## Al in bcc Mo at the Σ = 3 symmetric tilt boundary, GB plane (112), rotation axis [1-10], substituting for Mo 1.4 Å from the boundary plane, one solute atom per 0.73 nm²
r2SCAN results
remark: this method missed its lab check
energy change on moving the solute from a substitutional site in bulk Mo to the segregation site: -0.03 eV